Simulation summary

1. baddeleyite-type hafnium oxide, substitutional lutetium on the hafnium site neighboring substitutional scandium on the hafnium site, charge -1, spin 1/2, about C1 symmetry, nucleus: O with 3 Hf at 2.04 to 2.19 Å, 2.71 Å from the atom with the most spin: HSE06 hybrid DFT (remark: this charge is never the stable one; the sign means little, as η is near 1) quadrupole coupling eQVzz/h of ¹⁷O -1.53 MHz, field-gradient asymmetry η 0.96
2. 4H-SiC(0001) fully OH-covered, one OH per top Si atom, reaction O-H* + Si2Cl6 → O-Si(SiCl3)Cl2* + HCl (first ligand exchange; SiCl3 = trichlorosilyl), in-plane supercell area of 0.98 nm²: HSE06-D3(BJ)//r2SCAN+rVV10 with a ωB97M-V cluster correction (remark: not checked against measurements; on the hexagonally stacked one of this polytype's two terraces) adsorption energy before reaction (negative if bound) -0.61 eV, reaction energy (from the separated reactants to the separated products) -0.32 eV, reaction energy (from the separated reactants to the adsorbed products, before desorption) -0.54 eV, desorption energy of the gaseous product 0.21 eV
3. the reaction SiH3CH3* → CH3* + SiH3* on Si-terminated CoSi2(111) precovered with 1.3 iPr-amd per nm², 1.49 nm² cell, iPr-amd: N,N'-diisopropylacetamidinate: optB88-vdW//rev-vdW-DF2 (remark: not checked against measurements) reaction energy (each species adsorbed separately) -0.34 eV
4. nitrogen outdiffusion at the platinum (111) surface, 10.6 N/nm² adlayer (5 per cell), initial state: weakest-bound atom at its most stable site up to 2.15 Å deep, final state: at its most stable surface site, others adsorbed throughout: rev-vdW-DF2 (remark: not checked against measurements) overall barrier (without zero-point energy) 1.37 eV, zero-point correction to the barrier -0.03 eV, rate prefactor (300 °C) 8.4e+12 s⁻¹
5. Pt monomer on Mo(100): r2SCAN+rVV10 (remark: this method missed its lab check on metal adatoms; the slab's magnetism may be an artefact) adsorption energy from the free atom (negative if bound) -7.024 eV
6. a-InGaZnO (In:Ga:Zn = 2:3:1), In atom (bonded to 5 O; 2.76 Å from the defect) at an O vacancy with one H 2.5 Å away (charge -1; as H on metal; the missing O was bonded to 2 In, 1 Ga and 1 Zn; the metals nearest to the vacant site are In at 1.6 Å, Ga at 1.7 Å, Zn at 2.3 Å, In at 2.6 Å and In at 3.5 Å): HSE06 on r2SCAN geometries (remark: such values missed their lab check, which had only other elements; a learned potential made the glass; metals trap two of the electrons, and in HSE06 such forms are almost never as stable as charge +1) quadrupole coupling C_Q of ¹¹⁵In 283 MHz
7. a-InGaZnO (In:Ga:Zn = 2:1:3), O atom (bonded to 4 In; 3.67 Å from the defect) at an O vacancy (charge 0; the missing O was bonded to 1 In and 2 Zn; nearest metals Zn at 1.2 Å, In at 1.8 Å, Zn at 2.5 Å, Zn at 3.3 Å and Zn at 3.3 Å): HSE06 on r2SCAN geometries (remark: such values missed their lab check; a learned potential made the glass) quadrupole coupling C_Q of ¹⁷O -3.68 MHz
8. silicon (100)-(2×1) with a single fluorine on each dimer atom, etch step F(g) → F (on its neighbour Si), with the surface's Si-Si parted (the first reaction of F• near the Ge-Si back bond of (*Si)2(*SiF)GeF; Ge in place of the reacting Si atom), surface area of 1.18 nm² per cell: rev-vdW-DF2//r2SCAN+rVV10 (remark: not checked against measurements) reaction energy (from the separated reactants to the product) -3.59 eV
9. amorphous gallium-zinc oxide (2:1 Ga:Zn), Ga atom (bonded to 4 O; 3.51 Å from the defect) at interstitial H (charge -1; as a hydroxyl; nearest metals Ga at 2.4 Å, Zn at 2.7 Å, Ga at 2.8 Å, Ga at 3.0 Å and Ga at 3.0 Å): LAK on r2SCAN geometries (remark: such values missed their lab check; a learned potential made the glass; metals trap two of the electrons) quadrupole coupling C_Q of ⁷¹Ga 15.9 MHz
10. indium gallium zinc oxide [R3m], substitutional tungsten on the indium site, ordered model, q = +3: HSE06 (partly with r2SCAN force constants) + T-matrix (remark: not checked against measurements; the defect's scattering is probably a little low; a charged defect's resonance can depend on the cell's size; the change in the bonds probably reaches beyond the atoms calculated; the real, disordered material conducts heat much less well) lowest resonant phonon-scattering frequency (sharp or broad, from the scattering phase shifts) 1.5 THz
11. CH2CNH* → CH2CN* + H* on Al/Cu-terminated η2-CuAl(001) (axes b < c < a): harmonic transition-state theory on r2SCAN+rVV10//rev-vdW-DF2 (remark: the same calculation in rev-vdW-DF2 missed its lab check on barriers) log10 of the forward rate constant in s⁻¹ (200 °C) -2.5, log10 of the forward rate constant in s⁻¹ (300 °C) 0.3, log10 of the forward rate constant in s⁻¹ (400 °C) 2.2, log10 of the backward rate constant in s⁻¹ (300 °C, per site at unit coverages) 1.1, log10 of the reaction probability per collision from the gas (300 °C) 0.0
12. hexagonal indium nitride, substitutional titanium on the indium site, charge state +1, free-carrier scattering neglected, defect concentration 1 × 10²⁰ cm⁻³: r2SCAN + T-matrix and Boltzmann transport (remark: this method missed its lab check on dopants that give free carriers; the defect's scattering is probably a little low) lattice thermal conductivity at 300 K (perpendicular to c) 66.2 W/(m K), lattice thermal conductivity at 300 K (along c) 70.9 W/(m K)